DFT results

Zr3Ge in P4_2/n, No. 86, (110) facet by r²SCAN → workfunction 3.37 eV
CoNiSi in Pnma, No. 62, (100) facet by r²SCAN → workfunction 4.42 eV
La2Bi in I4/mmm, No. 139, (114) facet by r²SCAN → workfunction 2.83 eV
DyFe2Al in P-3m1, No. 164, (10-10) facet by r²SCAN → workfunction 3.37 eV